Simulation summary

When A7 P is calculated with DFT-LDA, the DOS within ~0.4 eV of E<sub>F</sub> is 0.186 states/eV per atom.